* Si–Si bond cleavage in the silicon cluster model SiH(SiH3)(OH)-SiH3 by HF2⁻ in the presence of NH4⁺ in aqueous solution, associative route in 1 M pre-associated etchant with 3 extra explicit solvent waters: ωB97M-V/SMD//B3LYP-D4 (remark: this method missed its lab check) complexation free energy at 25 °C (reactant complex minus separated reactants) 23.1 kJ/mol, free energy of TS1 with respect to the isolated reactants at 25 °C (Si–F formation with 2 H transfers) 57.6 kJ/mol, ΔGIM relative to the sum of the isolated reactants (adduct intermediate, T = 25 °C) 36.1 kJ/mol, free energy of the second transition state (Si–Si bond breaking, 3 hydrogen transfers) with respect to the isolated reactants at 25 °C 76.1 kJ/mol, relative free energy of the product complex (PC) at 25 °C, with the sum of the isolated reactants set to zero -104.3 kJ/mol
* reaction HfCp2Cl* → HfCpCl* + (Cp)* on Si-terminated HfSi(210) (axes b < c < a): rev-vdW-DF2 (remark: this method missed its lab check) ETS − EIS, with the adsorbed reactant as initial state 0.35 eV
* 4H-silicon carbide (P63mc), interstitial F next to a substitutional Al impurity at the Si site, 4H polytype, charge 0, on the Si site with 4 C at 1.88 to 1.89 Å, atom: Al with 1 F at 1.72 Å, 3 C at 1.92 to 1.95 Å and 3 Si at 2.62 to 2.64 Å, part of the defect: r2SCAN meta-GGA ground-state partial charge on aluminum from Bader analysis 2.36 e
* GeH4 adsorbed on fluorinated rutile TiO2(110), with 5.2 terminal F and 5.2 bridging F per nm², coverage 0.87 per nm², intact: r²SCAN+rVV10 (remark: the surface is metastable, as it has a lower form; at best metastable, as a reacted form is lower in r2SCAN+rVV10) E_def(surface) 0.00 eV, adsorbate distortion energy 0.00 eV, interaction energy between the deformed adsorbate and the deformed surface -0.18 eV, Ec^nl contribution to E_ads -0.13 eV, ZPE change on adsorption 0.03 eV, top harmonic vibrational wavenumber of the adsorbate 2180 cm⁻¹
* •As≡Ga3 dangling bond with an added F, near the interface of HfO2 on GaAs(110), 0.9 Å from interface 1 into the GaAs, whose upper (110) face abuts HfO2: HISS (remark: one site in one model; the site was built around H, so may be tight; a lower structure may be missing; the passivant doesn't stay bonded at the defect; the defect moves or rebonds away from this site; not checked against measurements) Eb(F) at constant q = -1 (vs. free F atom, Eb > 0 means bound) 3.93 eV, energy gain upon attaching an isolated fluorine atom with the electron chemical potential at the VBM of GaAs 4.00 eV, F binding energy relative to the gas-phase atom (positive when bound, EF midway between the VBM and CBM of GaAs) 4.81 eV, binding energy relative to an isolated F atom with the Fermi level at the conduction band minimum of GaAs (positive = bound) 5.62 eV
* gas-phase dissociative ionization e⁻ + Hf(NMe2)2(OMe) → Hf(NMe2)(OMe) + NMe2⁺ (rearranged) + 2 e⁻: ωB97M-V//ωB97X-D3(BJ) (remark: not checked against measurements) thermochemical threshold Eth(0 K) 9.38 eV
* diamond cubic silicon (Fd-3m), interstitial vanadium next to Au on a lattice site, charge 0, spin 1, about C3v symmetry, nucleus: Si with 4 Si at 2.32 to 2.42 Å and 1 V at 2.51 Å, 2.51 Å from the atom with the most spin, mean of 3 alike: PBEsol on HSE06 geometries (remark: the isotropic part lacks core polarization) isotropic ²⁹Si hyperfine parameter A_iso 10.9 MHz, ²⁹Si dipolar hyperfine coupling T (A∥ = a_iso + 2T) 1.06 MHz
* wurtzite ZnO (P63mc), P on O's site, charge 0, Cs symmetry, local vibrational mode: the 3rd highest of 3, in a phonon gap: RPBE at r²SCAN's lattice (remark: its lab check passed, but had no case like this; may depend on the cell's size and k-points) ω_harm 348 cm⁻¹
* hexagonal titanium diboride (TiB2) (P6/mmm), structure type AlB2, tensile axis ∥ [2-1-10], other σij = 0: r2SCAN meta-GGA true stress σ at a tensile strain of 1% 6.38 GPa, true stress σ at a tensile strain of 2.5% 15.3 GPa, true stress σ at a tensile strain of 5% 28.7 GPa, true stress σ at a tensile strain of 7.5% 40.2 GPa, true stress σ at a tensile strain of 10% 49.9 GPa, true stress σ at a tensile strain of 12.5% 57.7 GPa
* rock salt ZnO with Li on 16.7% of the cation sites and Y on 16.7% of the cation sites, stress-free, one quasi-random Zn32Li8Y8O48 cell: r2SCAN meta-GGA (remark: the same calculation in r2SCAN+rVV10 missed its lab check) ΔE relative to wurtzite 42.3 meV per formula unit
* amorphous In-Ga-Zn oxide (In:Ga:Zn = 2:3:1), Zn atom (bonded to 4 O; 2.94 Å from the defect) at an O vacancy (charge 0; the missing O was bonded to 1 In and 2 Ga; nearest metals Ga at 1.6 Å, In at 1.7 Å, Ga at 2.2 Å, Zn at 2.9 Å and In at 3.1 Å): r2SCAN meta-GGA (remark: such values missed their lab check; a learned potential made the glass) zinc-67 quadrupolar coupling C_Q 20.6 MHz, EFG asymmetry parameter η 0.37
* tetrakis(dimethylamido)titanium on clean Al(111), molecularly adsorbed at 0.91 per nm²: r²SCAN+rVV10 (remark: partly dissociated, with a bond stretched by over 18%) E_def(surface) 0.57 eV, adsorbate distortion energy 3.31 eV, interaction energy between the deformed adsorbate and the deformed surface -5.15 eV, Ec^nl contribution to E_ads -0.85 eV
* gas-phase reaction SiHCl3 + Si(CH3)3(N(CH3)2) → SiHCl2N(CH3)2 + SiCl(CH3)3: r²SCAN-D4//ωB97X-D3(BJ) (remark: not checked against measurements) ΔrH(298 K) -41.4 kJ/mol
* bare Ta(110), F atom (in F4Mo; bonded to Mo, and to Ta of the surface; one of 4 alike) of reacted MoF6 (split into F4Mo (on Ta) and 2 × F (on Ta)), coverage 0.81 per nm²: RPBE ΔSCF on r²SCAN+rVV10 geometries (remark: its lab check passed, but had no case like this; other products may be lower) F 1s BE (vs. EF, one-point calibration to experiment) 684.55 eV
* free-standing HfO2 slab (parent phase: monoclinic P21/c, orientation: (-111), cation layers: 6), with 2 H2O taken up on each face, doped with 1 Al for Hf and 1 interstitial H per 44 Å² cell, dopants in the second cation layer: r²SCAN+rVV10 (remark: not checked against measurements; sensitive to the arrangement of H) vacuum-level step change ΔΔE_vac (doped minus undoped, dopant side minus opposite side) -0.13 eV
* gaseous AsH2(tBu), name: (tert-butyl)arsine: binary-encounter-Bethe (BEB) theory on Hartree-Fock orbitals with an ωB97M-V threshold (remark: this method missed its lab check) total electron-impact ionization cross section at the peak 15.2 Å²